Calculated properties

With r2SCAN, we obtain for the calcium platinum tin silicide CaPt2SnSi (P4/nmm) a colour CIELAB (L*) of 82, a colour CIELAB (a*) of -1, a colour CIELAB (b*) of 9 and a colour CIELAB (C*) of 9.
With r2SCAN, we obtain for NiY8Se4S3 (R-3m) a colour CIELAB (L*) of 60, a colour CIELAB (a*) of 11, a colour CIELAB (b*) of 13 and a colour CIELAB (C*) of 17.
With r2SCAN, we obtain for the strontium ruthenium rhodium boride Sr2Ru2Rh3B4 (Fmmm) a colour CIELAB (L*) of 71, a colour CIELAB (a*) of 7, a colour CIELAB (b*) of 6 and a colour CIELAB (C*) of 9.
Calculations on the platinum tin germanide Pt5SnGe (P4/mmm) with r2SCAN yield a colour CIELAB (L*) of 82, a colour CIELAB (a*) of 1, a colour CIELAB (b*) of 0.00 and a colour CIELAB (C*) of 1.
Calculations on ordered Ga0.75Al0.25 (I4/mmm) with r2SCAN yield a colour CIELAB (L*) of 98, a colour CIELAB (a*) of 0.00, a colour CIELAB (b*) of 0.00 and a colour CIELAB (C*) of 0.00.
With r2SCAN, we obtain for Pd4Pt2Au3 (C2/m) a colour CIELAB (L*) of 85, a colour CIELAB (a*) of 1, a colour CIELAB (b*) of 5 and a colour CIELAB (C*) of 5.
Calculations on Sc6InSn (P4/mmm) with r2SCAN yield a colour CIELAB (L*) of 75, a colour CIELAB (a*) of 0.00, a colour CIELAB (b*) of 9 and a colour CIELAB (C*) of 9.
Calculations on the rhodium platinum boride Rh3Pt3B2 (Cmcm) with r2SCAN yield a colour CIELAB (L*) of 84, a colour CIELAB (a*) of 2, a colour CIELAB (b*) of 7 and a colour CIELAB (C*) of 7.
Calculations on ScAl5 (Cmmm) with r2SCAN yield a colour CIELAB (L*) of 88, a colour CIELAB (a*) of 1, a colour CIELAB (b*) of 0.00 and a colour CIELAB (C*) of 1.
With r2SCAN, we obtain for intermetallic CaSc5Pt6 (Cmmm) a colour CIELAB (L*) of 79, a colour CIELAB (a*) of -5, a colour CIELAB (b*) of 25 and a colour CIELAB (C*) of 26.
With r2SCAN, we obtain for intermetallic Mg2Rh3Ga2 (C2/m) a colour CIELAB (L*) of 79, a colour CIELAB (a*) of -3, a colour CIELAB (b*) of 6 and a colour CIELAB (C*) of 7.
With r2SCAN+rVV10, we obtain for Sn6AuSe3S2 (C2/m) a colour CIELAB (L*) of 80, a colour CIELAB (a*) of 1, a colour CIELAB (b*) of -1 and a colour CIELAB (C*) of 1.
With r2SCAN, we obtain for intermetallic ScMgZrZn (P4mm) a colour CIELAB (L*) of 80, a colour CIELAB (a*) of 3, a colour CIELAB (b*) of 1 and a colour CIELAB (C*) of 3.
With r2SCAN, we obtain for the calcium silver silicide Ca3Ag2Si4 (C2/m) a colour CIELAB (L*) of 70, a colour CIELAB (a*) of 1, a colour CIELAB (b*) of -2 and a colour CIELAB (C*) of 2.
Calculations on the hafnium iridium nitride Hf3IrN (Cmcm) with r2SCAN yield a colour CIELAB (L*) of 76, a colour CIELAB (a*) of -2, a colour CIELAB (b*) of 6 and a colour CIELAB (C*) of 7.
With r2SCAN, we obtain for the yttrium ruthenium iridium germanide Y2RuIrGe2 (Pmc21) a colour CIELAB (L*) of 73, a colour CIELAB (a*) of 0.00, a colour CIELAB (b*) of 1 and a colour CIELAB (C*) of 1.
Calculations on intermetallic LaScCu10 (Pmmm) with r2SCAN yield a colour CIELAB (L*) of 77, a colour CIELAB (a*) of 3, a colour CIELAB (b*) of 4 and a colour CIELAB (C*) of 5.
With r2SCAN, we obtain for CaLaNiZn (Amm2) a colour CIELAB (L*) of 81, a colour CIELAB (a*) of 0.00, a colour CIELAB (b*) of 3 and a colour CIELAB (C*) of 3.
With r2SCAN, we obtain for intermetallic Ba2Pt4Zn5 (Fmmm) a colour CIELAB (L*) of 79, a colour CIELAB (a*) of -1, a colour CIELAB (b*) of 6 and a colour CIELAB (C*) of 6.
With r2SCAN+rVV10, we obtain for the potassium lithium silver chloride KLiAg2Cl6 (P1) a colour CIELAB (L*) of 55, a colour CIELAB (a*) of 3, a colour CIELAB (b*) of 20 and a colour CIELAB (C*) of 20.
Calculations on LaPd2Sn2 (I4/mmm) with r2SCAN yield a colour CIELAB (L*) of 71, a colour CIELAB (a*) of 6, a colour CIELAB (b*) of 13 and a colour CIELAB (C*) of 14.
With r2SCAN, we obtain for Sc8PTe4S3 (R-3m) a colour CIELAB (L*) of 67, a colour CIELAB (a*) of 3, a colour CIELAB (b*) of 15 and a colour CIELAB (C*) of 15.
Calculations on the lanthanum gold hydride LaAuH (P4/nmm) with r2SCAN yield a colour CIELAB (L*) of 64, a colour CIELAB (a*) of 10, a colour CIELAB (b*) of -5 and a colour CIELAB (C*) of 11.
With r2SCAN, we obtain for PrOs2B2 (Fddd) a colour CIELAB (L*) of 77, a colour CIELAB (a*) of -3, a colour CIELAB (b*) of 8 and a colour CIELAB (C*) of 8.